Simulation summary

* LiGeSbTe3 (space group Cm), (310) surface: r2SCAN+rVV10 surface energy γ 0.32 J/m2